Calculated properties

Q: What does HSE12s+SOC give for a (100) film of Pd4Au5 (about 8 Å thick ({110} on the underlying cubic axes), with Zn for the outermost Au)?
A: The calculated energy band gap is 0.00 eV.

Q: What does DFT-r2SCAN give for Zn₄CsPAs₂ (space group P4/mmm) (remark: doubtful: the gap is so narrow that the bands may be crossed or inverted)?
A: The calculated energy band gap is 0.05 eV.

Q: What does HISS give for a (110) slab of TaNaN₂ (space group I4̄2d) (7.5 Å thin film)?
A: The calculated energy band gap is 2.38 eV.

Task: estimate the HSE12 result for a (101̄0) slab of Al₆FeGe₂ (space group P6̄2m) (5.8 Å thin film).
Answer: calculated energy band gap 0.00 eV

Q: What does r2SCAN-L give for Pt2NiCu3 (space group C2/m)?
A: The calculated energy band gap is 0.00 eV.

Q: What does DFT-HSE06 give for VBaO₃ (space group R3̄m)?
A: The calculated energy band gap is 0.00 eV.

Task: estimate the vdW-DF3-opt2 result for Ni₅GeAs₂ (space group Immm).
Answer: calculated energy band gap 0.00 eV

Q: What does DFT-HSE06 give for the (11-20) surface of LuScO3 (space group P63/mmc) (7.0 Å film)?
A: The calculated energy band gap is 4.27 eV.

Q: What does M08-SO give for BiYO₄ (space group I4₁/amd)?
A: The calculated energy band gap is 5.53 eV.

Task: estimate the DFT-HSE06 result for a (110) slab of PdFr₂H₆ (space group Fm3̄m) (12.8 Å thin film).
Answer: calculated energy band gap 4.33 eV

Task: estimate the DFT-HSE06 result for the (001) surface of Ca8PtIn2 (space group C2/m) (13.5 Å film).
Answer: calculated energy band gap 0.00 eV

Q: What does DFT-PBEsol give for ZnCd₂Se₂Te (space group Cm)?
A: The calculated energy band gap is 0.00 eV.

Task: estimate the DFT-r2SCAN result for a (010) slab of PdFeSb₄ (space group P2₁/c) (9.5 Å thin film).
Answer: calculated energy band gap 0.00 eV

Task: estimate the HSEsol+SOC result for a (100) film of SrAg5In (about 7 Å thick, with Hg for the outermost Ag).
Answer: calculated energy band gap 0.00 eV

Q: What does HISS give for the (110) surface of W2Mo13 (space group P-1) (8.4 Å film)?
A: The calculated energy band gap is 0.00 eV.

Task: estimate the RS-DDH result for Sn₅Zn₂MgO₈ (space group Pmm2).
Answer: calculated energy band gap 2.05 eV

Q: What does DFT-HSE06 give for a (010) slab of Al₅Ti (space group C2/m) (17.1 Å thin film)?
A: The calculated energy band gap is 0.00 eV.

Task: estimate the DFT (LDA) result for a (101̄0) slab of TiZrN₂ (space group P3̄m1) (3.6 Å thin film).
Answer: calculated energy band gap 0.00 eV

Task: estimate the DFT-HSE06 result for a (001) slab of Ir₂O₂F₃ (space group C2/c) (10.8 Å thin film).
Answer: calculated energy band gap 0.00 eV

Q: What does HSE12 give for Ni₅VP (space group P4/mmm)?
A: The calculated energy band gap is 0.00 eV.

Task: estimate the SG4 result for Ga₃Al₃Cu₂La₂ (space group C2).
Answer: calculated energy band gap 0.00 eV

Task: estimate the PBEsol+DMFT result for CoFe₃N₄ (space group P4̄3m).
Answer: calculated energy band gap 0.00 eV

Task: estimate the DFT-HSE06 result for CeRbSe₂ (space group R3̄m).
Answer: calculated energy band gap 2.85 eV

Q: What does DFT-PBEsol give for a (110) slab of BiCaO₂I (space group Cmcm) (5.2 Å thin film)?
A: The calculated energy band gap is 3.22 eV.